| compound | system | method | remark | thermodynamically stable charge state at E_F = E_VBM of orthorhombic Hf₀.₅Zr₀.₅O₂ [e] | thermodynamically stable charge state at E_F = E_CBM of orthorhombic Hf₀.₅Zr₀.₅O₂ [e] |
|---|---|---|---|---|---|
| an O vacancy with 2 La in place of Hf and Zr beside it near the interface of orthorhombic Hf0.5Zr0.5O2(100) on amorphous Al2O3 | 0.0 Å into the amorphous Al2O3 from interface 1 | HSE06 | one site in one model; shallow levels aren't counted | 0.00 | -2 |